| crystal | space group | case | theory | remark | result |
|---|---|---|---|---|---|
| Si | No. 194 | Te_Si at the (0001) I3 (T2) stacking fault, charge 0 | r2SCAN (VASP) | not checked against measurements | segregation energy at the site closest to the fault plane (negative = bound) 0.062 eV; ΔE_seg (most favorable site near the fault, negative = segregation favored) -0.031 eV; change in fault energy per 1% of sites, estimated for a dilute random solid solution 1.7 mJ/m² |
| Rh | No. 225 | Rh-site P at the energy barrier top for 1/6[112̄] shear on (111) | PBEsol on r2SCAN geometries | not checked against measurements | segregation energy at the site closest to the fault plane (negative = bound) -0.314 eV |
| B in place of one Mo atom 1.1 Å below the Si-terminated tetragonal MoSi2(112) surface | - | B relaxes off the site | rev-vdW-DF2 | this method missed its lab check on pure metals; metastable, as a structure with a displaced host atom lies lower; reference state: metastable, as the impurity lies lower away from the site | energy of segregation from the corresponding site 5.0 Å deep to this site (negative if favorable) -1.10 eV |
| Ga in place of one Mo atom 3.0 Å below the Mo(100) surface | - | - | BEEF-vdW on rescaled rev-vdW-DF2 geometries | the same calculation in rev-vdW-DF2 missed its lab check on pure metals; reference state: run without spin, though it may be magnetic | energy of segregation from the corresponding site 4.6 Å deep to this site (negative if favorable) -0.48 eV |
| TiSi₂ | No. 70 | Ta_Ti at the (001) stacking fault, with a shift of 1/4[110], axes b < a < c | PBEsol on r2SCAN geometries | not checked against measurements | segregation energy at the site closest to the fault plane (negative = bound) -0.054 eV |
| As in place of one Ni atom 0.5 Å below the Ni/Si-terminated NiSi(111) surface | - | axes b < a < c, As relaxes off the site | RPBE on rescaled rev-vdW-DF2 geometries | the same calculation in rev-vdW-DF2 missed its lab check on pure metals; reference state: metastable, as a structure with a displaced host atom lies over 1 eV lower | energy of segregation from the corresponding site 4.0 Å deep to this site (negative if favorable) -2.50 eV |
| Ru | No. 194 | Se replacing Ru at the coherent twin interface with (101̄2) twin plane | RPBE on r2SCAN geometries | not checked against measurements; the reference site may not be converged | E_seg at the tighter in-plane site of the fault, negative for binding -1.021 eV |
| InP | No. 216 | Ti substituting for In at the (110) antiphase boundary, after sliding sideways from the ideal structure, charge +1 | PBEsol on r2SCAN geometries | not checked against measurements; the reference site may not be converged | segregation energy at the site closest to the fault plane (negative = bound) 0.694 eV; ΔE_seg (most favorable site near the fault, negative = segregation favored) -0.011 eV |
| Cu | No. 225 | Cu-site Nb at the energy barrier top for 1/6[112̄] shear on (111) | PBEsol on r2SCAN geometries | not checked against measurements | segregation energy at the site closest to the fault plane (negative = bound) -0.062 eV |
| As in place of one Co atom 0.1 Å below the Co/Si-terminated CoSi(100) surface | - | - | rev-vdW-DF2 | this method missed its lab check on pure metals; metastable, as the impurity lies lower away from the site | energy of segregation from the corresponding site 4.3 Å deep to this site (negative if favorable) -4.06 eV |
| InAs | No. 216 | Al_In at the (111) intrinsic stacking fault, charge 0 | r2SCAN (VASP) | not checked against measurements | segregation energy at the site closest to the fault plane (negative = bound) 0.010 eV; ΔE_seg (most favorable site near the fault, negative = segregation favored) -0.004 eV |
| Ge_Ir in IrSi(011) (Si-terminated, site depth 0.6 Å) | - | axes b < a < c, Ge relaxes off the site | r2SCAN+rVV10 on rescaled rev-vdW-DF2 geometries | the same calculation in rev-vdW-DF2 missed its lab check on pure metals; metastable, as the impurity lies lower away from the site; reference state: a whole plane shifted sideways, so it may depend on the slab's size | energy of segregation from the corresponding site 3.5 Å deep to this site (negative if favorable) -1.12 eV |